First-principles data

| compound | space group | system | functional | remark | result |
|---|---|---|---|---|---|
| cubic molybdenum (Mo) | Im-3m, #229 | kink in a ledge lying along [1-11] on the (110) surface plane, kinked vicinal slabs (17 14 -5) and (15 10 -3) without reconstruction, 11.7 and 9.9 Å between kinks, 9.1 and 8.7 Å terraces, both kink types averaged | RPBE on rescaled PBEsol geometries | the same calculation in r2SCAN+rVV10 missed its lab check | inverse linear density of thermal kinks estimated at 25 °C with no kink–kink interaction 6100 nm; inverse linear density of thermal kinks estimated at 200 °C with no kink–kink interaction 120 nm |
| (10-10) surface of β-phase Si3N4, originally clean, then O-substituted (2 N replaced by 3 O, 6.0 per nm²) | - | recoil ejection of Si from the surface, outward normal impulse on the silicon atom, bound to the surface via 4 oxygen neighbors and recessed 2.42 Å from the highest atom, 1.32 nm² simulation cell at 0 K | r2SCAN | - | mean length of its Si-O bonds to the surface before the kick 1.62 angstrom; net Bader charge of the kicked silicon atom prior to recoil 3.24 e; avg. Bader charge (bonded O neighbors, pre-kick) -1.63 e |